DFT-r2SCAN run on Ga9Pt4Sc11 in Cmmm, no. 65 finished: Pt-site V_zz = 31.2 ×10²¹ V/m², asymmetry parameter of the electric field gradient at Pt = 0.69
DFT-r2SCAN run on PtIrZr2 in Amm2, no. 38 finished: Ir-site V_zz = 21.9 ×10²¹ V/m², asymmetry parameter of the electric field gradient at Ir = 0.33, magnitude of C_Q(Ir) = 433 MHz, frequency of the uppermost Ir NQR line = 220 MHz, Pt-site V_zz = 26.8 ×10²¹ V/m², asymmetry parameter of the electric field gradient at Pt = 0.06